DFT results

Q: What does r2SCAN give for the (102) surface of RuAsP in P212121?
A: The adsorption energy of whole H2 in r2SCAN is -0.57 eV.

Q: What does r2SCAN give for a (100) slab of RhTiCl7 in Pnnn?
A: The adsorption energy of whole H2 in r2SCAN is -0.69 eV.

Q: What does r2SCAN give for the (010) surface of Mg2GeO4 in Pnma?
A: The adsorption energy of whole H2 in r2SCAN is -0.19 eV.

Task: estimate the r2SCAN result for a (100) slab of Hf2Zr4SiBr12 in P-1.
Answer: adsorption energy of whole H2 in r2SCAN -0.21 eV

Task: estimate the r2SCAN result for a (010) slab of Ba13In14OSe12 in Cm.
Answer: adsorption energy of whole H2 in r2SCAN -0.09 eV

Task: estimate the r2SCAN result for a (100) slab of ScTaGe4 in Amm2.
Answer: adsorption energy of whole H2 in r2SCAN -0.53 eV

Q: What does r2SCAN give for a (001) slab of MoGaAl in I4_1/amd?
A: The adsorption energy of whole H2 in r2SCAN is -0.67 eV.

Task: estimate the r2SCAN result for a (102) slab of PbYO in P4/nmm.
Answer: adsorption energy of whole H2 in r2SCAN -0.12 eV

Task: estimate the r2SCAN result for the (3-1-24) surface of Y13HfGe7Se7 in R3.
Answer: adsorption energy of whole H2 in r2SCAN -0.35 eV

Q: What does r2SCAN give for a (110) slab of Nb5Se4 in I4/m?
A: The adsorption energy of whole H2 in r2SCAN is -0.27 eV.

Q: What does r2SCAN give for the (001) surface of TiNi15Cu14H16 in P4?
A: The adsorption energy of whole H2 in r2SCAN is -0.27 eV.

Q: What does r2SCAN give for a (01-12) slab of Ag3CrF6 in R-3?
A: The adsorption energy of whole H2 in r2SCAN is -0.13 eV.